Within DFT (PBE), perovskite CeVO$_{3}$ (space group #62) is found to have a magnetic moment of 0.6 μB per atom.
Within DFT (r2SCAN), tetragonal BaSrSn$_{2}$N$_{4}$ (space group #82) is found to have a magnetic moment of 0.0 μB per atom.
triclinic BaSr$_{3}$Co$_{4}$O$_{12}$ (space group #2) was studied in r2SCAN+U, where its magnetic moment equals 0.6 μB per atom.
Within r2SCAN+rVV10, tetragonal K$_{2}$BaAs$_{2}$ (space group #136) is found to have a magnetic moment of 0.0 μB per atom.
orthorhombic Gd$_{2}$FeC$_{2}$Br (space group #38) was studied in DFT (PBE), where its magnetic moment equals 0.0 μB per atom.
triclinic FeCrVO$_{7}$ (space group #2) was studied in r2SCAN+U, where its magnetic moment equals 0.0 μB per atom.
cubic NpIr$_{3}$ (space group #221) was studied in DFT (r2SCAN), where its magnetic moment equals 0.0 μB per atom.
Within DFT (PBE), cubic LiPd$_{3}$NbTe$_{4}$ (space group #215) is found to have a magnetic moment of 0.0 μB per atom.
Within r2SCAN+U, tetragonal Mn$_{2}$VO$_{4}$ (space group #76) is found to have a magnetic moment of 0.0 μB per atom.
Within hybrid DFT (HSE06), tetragonal CaBe$_{2}$N$_{2}$ (space group #127) is found to have a magnetic moment of 0.0 μB per atom.
Within r2SCAN+rVV10, trigonal SiS$_{2}$ (space group #152) is found to have a magnetic moment of 0.0 μB per atom.
ZnCr2TeSe3 (space group R-3m) was studied in DFT (r2SCAN), where its magnetic moment equals 0.9 μB per atom.
Within DFT (PBE), orthorhombic Na$_{3}$NpO$_{4}$ (space group #69) is found to have a magnetic moment of 0.2 μB per atom.
monoclinic CrOsF$_{8}$ (space group #12) was studied in r2SCAN+U, where its magnetic moment equals 0.0 μB per atom.
AlRhS3 (space group R3c) was studied in DFT (r2SCAN), where its magnetic moment equals 0.0 μB per atom.
Within DFT (r2SCAN), hexagonal LuAgF$_{4}$ (space group #174) is found to have a magnetic moment of 0.0 μB per atom.